Simulation summary

A magnesium interstitial in tetragonal MgCuAs (P4/nmm) was studied in r2SCAN with HSE06 band edges (remark: further charges may be stable), where its (+/2+) defect level above the top of the valence band equals 0.18 eV, its (+/2+) defect level below the bottom of the conduction band equals 0.05 eV, its (0/+) defect level above the top of the valence band equals 0.22 eV and its (0/+) defect level below the bottom of the conduction band equals 0.01 eV.
Within DFT-HSE06, antisite tellurium on the zinc sublattice in ZnTe is found to have a (2−/−) defect level above the top of the valence band of 1.52 eV and a (2−/−) defect level below the bottom of the conduction band of 0.80 eV.
The complex formed by a zirconium substitutional on hafnium and a magnesium substitutional on hafnium in monoclinic HfO2 (P2_1/c) was studied in PBE0, where its (2−/0) defect level above the top of the valence band equals 1.69 eV.
C on O's site in InO (I4/mmm) was studied in DFT-HSE06, where its (3+/4+) defect level above the top of the valence band equals 0.09 eV, its (3+/4+) defect level below the bottom of the conduction band equals 1.54 eV, its (2+/3+) defect level above the top of the valence band equals 0.09 eV, its (2+/3+) defect level below the bottom of the conduction band equals 1.54 eV, its (−/2+) defect level above the top of the valence band equals 1.24 eV and its (−/2+) defect level below the bottom of the conduction band equals 0.39 eV.
Within DFT-HSE06, N on Te's site in GeSb2Te4 (R3m) (site 3a at 0 0 0.44) is found to have a (−/0) defect level above the top of the valence band of 0.00 eV and a (−/0) defect level below the bottom of the conduction band of 0.40 eV.
Hydrogen in an interstitial position in tetragonal AgCuHgSiS4 (I-4) was studied in r2SCAN with HSE06 band edges (remark: further charges may be stable), where its (−/+) defect level above the top of the valence band equals 1.35 eV and its (−/+) defect level below the bottom of the conduction band equals 0.11 eV.
Within r2SCAN with HSE06 band edges, Ba vacancy in BaTe4O9 (C2/c) (remark: further charges may be stable) is found to have a (2−/0) defect level above the top of the valence band of 1.10 eV and a (2−/0) defect level below the bottom of the conduction band of 3.20 eV.
Within r2SCAN with HSE06 band edges, Nd on Ca's site in Ca4NiO6 (R-3c) (site 18e at 0.37 0 0.25) (remark: further charges may be stable; 4f levels left out) is found to have a (0/+) defect level above the top of the valence band of 2.12 eV and a (0/+) defect level below the bottom of the conduction band of 0.92 eV.
A europium substitutional on scandium in monoclinic ScGa7N8 (Cm) was studied in r2SCAN with HSE06 band edges, where its (0/+) defect level above the top of the valence band equals 0.56 eV, its (0/+) defect level below the bottom of the conduction band equals 2.82 eV, its (−/0) defect level above the top of the valence band equals 2.87 eV and its (−/0) defect level below the bottom of the conduction band equals 0.52 eV.
Antisite oxygen on the fluorine sublattice in monoclinic TeOF2 (P2_1) (site 2a at 0.3 0.08 0.17) was studied in r2SCAN+rVV10 with HSE06 band edges, where its (−/+) defect level above the top of the valence band equals 2.17 eV and its (−/+) defect level below the bottom of the conduction band equals 3.52 eV.
A vacancy on the cadmium sublattice in rhombohedral MgCdO2 (R-3m) was studied in r2SCAN with HSE06 band edges, where its (2−/−) defect level above the top of the valence band equals 0.96 eV and its (2−/−) defect level below the bottom of the conduction band equals 1.97 eV.
Within r2SCAN with HSE06 band edges, a potassium substitutional on barium in cubic Ba2InSbO6 (Fm-3m) (remark: further charges may be stable) is found to have a (−/0) defect level above the top of the valence band of 0.57 eV and a (−/0) defect level below the bottom of the conduction band of 2.04 eV.
Si on N's site in Mg2PN3 (Cmc21) (site 8b at 0.14 0.2 0.55) was studied in DD-RSH-CAM (remark: further charges may be stable), where its (−/0) defect level above the top of the valence band equals 3.11 eV and its (−/0) defect level below the bottom of the conduction band equals 2.91 eV.
The complex formed by a vacancy on the antimony sublattice and a zinc substitutional on gallium in GaSb was studied in DFT-r2SCAN (remark: the host may rearrange around Zn_Ga–v_Sb(-2)), where its (2−/0) defect level above the top of the valence band equals 0.33 eV.
Within DD-RSH-CAM, a vacancy on the copper sublattice in monoclinic Cu2Al2Te3S (C2) is found to have a (−/0) defect level above the top of the valence band of 0.06 eV and a (−/0) defect level below the bottom of the conduction band of 2.41 eV.
Within DFT-HSE06, hydrogen in an interstitial position in cubic Mg3HgSe4 (P-43m) is found to have a (−/+) defect level above the top of the valence band of 2.00 eV and a (−/+) defect level below the bottom of the conduction band of 0.33 eV.
Within r2SCAN with HSE06 band edges, Sb on Si's site in Ba2AgSi3 (Fddd) (site 16f at 0.12 0.47 0.12) is found to have a (0/+) defect level above the top of the valence band of 0.16 eV and a (0/+) defect level below the bottom of the conduction band of 0.01 eV.
Cl on O's site in Bi2O2(SeO4) (Ccce) (site 8h at 0.25 0 0.01) was studied in r2SCAN with HSE06 band edges, where its (−/+) defect level above the top of the valence band equals 2.34 eV and its (−/+) defect level below the bottom of the conduction band equals 1.19 eV.
Within DFT-HSE06, a praseodymium substitutional on aluminum in 3C-AlN (remark: 4f levels left out) is found to have a (0/+) defect level above the top of the valence band of 0.67 eV and a (0/+) defect level below the bottom of the conduction band of 3.88 eV.
A nitrogen substitutional on oxygen in monoclinic Al2Si2O7 (C2/c) (site 8f at 0.22 0.27 0.37) was studied in r2SCAN with HSE06 band edges (remark: further charges may be stable), where its (−/0) defect level above the top of the valence band equals 2.98 eV and its (−/0) defect level below the bottom of the conduction band equals 4.21 eV.
Within r2SCAN with HSE06 band edges, a nickel substitutional on barium in tetragonal perovskite BaTiO3 (remark: further charges may be stable; By its imaginary polar vibration the perfect crystal would distort at 0 K, and these numbers are for the undistorted form) is found to have a (+/2+) defect level above the top of the valence band of 0.46 eV, a (+/2+) defect level below the bottom of the conduction band of 2.85 eV, a (0/+) defect level above the top of the valence band of 1.55 eV, a (0/+) defect level below the bottom of the conduction band of 1.76 eV, a (−/0) defect level above the top of the valence band of 2.92 eV and a (−/0) defect level below the bottom of the conduction band of 0.39 eV.
Within DFT-HSE06, a nitrogen substitutional on selenium in rocksalt CaSe is found to have a (−/0) defect level above the top of the valence band of 0.95 eV and a (−/0) defect level below the bottom of the conduction band of 2.02 eV.
An antimony substitutional on tellurium in monoclinic BaW2TeO9 (P2_1) was studied in DFT-HSE06, where its (−/+) defect level above the top of the valence band equals 1.81 eV and its (−/+) defect level below the bottom of the conduction band equals 2.80 eV.
Within r2SCAN with HSE06 band edges, a vacancy on the tin sublattice in monoclinic HfSnSi2O7 (C2) (remark: further charges may be stable) is found to have a (−/2+) defect level above the top of the valence band of 1.16 eV, a (−/2+) defect level below the bottom of the conduction band of 3.01 eV, a (2−/−) defect level above the top of the valence band of 1.44 eV and a (2−/−) defect level below the bottom of the conduction band of 2.72 eV.
Within r2SCAN with HSE06 band edges, hydrogen in an interstitial position in orthorhombic ZnPt3O6 (Cmmm) is found to have a (0/+) defect level above the top of the valence band of 1.19 eV and a (0/+) defect level below the bottom of the conduction band of 0.04 eV.
Li on Zn's site in La2ZnPdO6 (P21/c) was studied in r2SCAN with HSE06 band edges (remark: further charges may be stable), where its (−/0) defect level above the top of the valence band equals 0.31 eV and its (−/0) defect level below the bottom of the conduction band equals 2.63 eV.
Within DFT-HSE06, a lithium substitutional on beryllium in orthorhombic HgBeS2 (Pna2_1) is found to have a (−/+) defect level above the top of the valence band of 0.51 eV and a (−/+) defect level below the bottom of the conduction band of 2.07 eV.
Within r2SCAN+rVV10 with HSE06 band edges, F on S's site in galena (PbS) (Fm-3m) (remark: further charges may be stable) is found to have a (0/+) defect level above the top of the valence band of 0.80 eV and a (0/+) defect level below the bottom of the conduction band of 0.00 eV.
A vacancy on the oxygen sublattice in ilmenite ZnSnO3 was studied in r2SCAN with HSE06 band edges (remark: further charges may be stable), where its (+/2+) defect level above the top of the valence band equals 2.51 eV, its (+/2+) defect level below the bottom of the conduction band equals 0.85 eV, its (0/+) defect level above the top of the valence band equals 2.54 eV and its (0/+) defect level below the bottom of the conduction band equals 0.81 eV.
Within r2SCAN with HSE06 band edges, a chlorine substitutional on oxygen in monoclinic BaMoO3(SeO3) (P2_1/c) (site 4e at 0.49 0.15 0.33) (remark: further charges may be stable) is found to have a (−/+) defect level above the top of the valence band of 2.99 eV and a (−/+) defect level below the bottom of the conduction band of 1.43 eV.
Within DFT-HSE06, a chlorine substitutional on sulfur in monoclinic AsSF (P2_1/m) is found to have a (0/+) defect level above the top of the valence band of 1.26 eV, a (0/+) defect level below the bottom of the conduction band of 2.18 eV, a (−/0) defect level above the top of the valence band of 2.30 eV and a (−/0) defect level below the bottom of the conduction band of 1.15 eV.
Within r2SCAN+rVV10 with HSE06 band edges, a fluorine substitutional on tellurium in monoclinic Cu2HgSiTe3Se (Cm) (site 2a at 0.64 0 0.21) (remark: further charges may be stable) is found to have a (−/+) defect level above the top of the valence band of 0.44 eV and a (−/+) defect level below the bottom of the conduction band of 0.26 eV.